Calculated properties

TaMnPtRh (I-4m2); hybrid DFT (HSE06); calculated band gap Eg: 0.00 eV